Al2AgLiSe3Te (P1, no. 1) by vdW-DF-cx -> calculated band gap 1.99 eV
TaGaBa2O6 (Fm-3m, no. 225) by r2SCAN -> calculated band gap 4.46 eV
cooperite (PtS), (110) in-plane biaxial strain of -0.8% by optB86b-vdW (remark: without LO-TO splitting) -> highest-frequency Γ mode without LO–TO splitting 467 cm⁻¹
InWTi2 (P4/mmm, no. 123), +3% [110] uniaxial strain by HSE06 -> N(E) within ~0.2 eV of E_F 0.429 states/eV per atom, mean Fermi velocity ⟨v_F⟩ 4.508 10⁵ m/s, strain-induced change in total energy 10.38 meV per atom, uniaxial stress σ (positive in tension) 6.348 GPa
Fe2CrCSn (P4/mmm, no. 123), -3% [001] uniaxial strain by r²SCAN+rVV10 -> calculated band gap 0.00 eV
In2PBi (I-42d) by r2SCAN -> mean atomic volume 31.4 Å^3/atom
HfSi3C4 (P-4m2, no. 115) by N12-SX -> calculated band gap 1.29 eV
In9Al3Ru4 (P1, no. 1), +2.4% biaxial strain parallel to (001), zero out-of-plane strain by SevenNet-l3i5 (machine-learned potential) -> strain-induced change in total energy 14.34 meV per atom, average in-plane normal stress (+ tensile, − compressive) 4.196 GPa